First-principles data

a-Si3N4 with 4.3 NH2/nm² and 4.3 NH/nm², reaction [CO2]H* + RuO4 → [CO2]ORuO2(OH)* at a full inhibitor layer of HCOOH (bound by HCOOH + NH2* → CHO2* + NH3; 4.3 per nm²), A = 1.16 nm², P = 10 Pa by transition-state theory on HSE06-D3(BJ)//r2SCAN+rVV10 (remark: not checked against measurements; its edge-sharing tetrahedra may be unusually reactive; one patch of a glass that a learned potential made; the slab has a lower form; with estimated vibrations) → log10 of the net rate per site in s⁻¹, ignoring competing reactions (150 °C) -3.4, log10 of the net rate per site in s⁻¹, ignoring competing reactions (250 °C) -2.9, log10 of the net rate per site in s⁻¹, ignoring competing reactions (350 °C) -2.4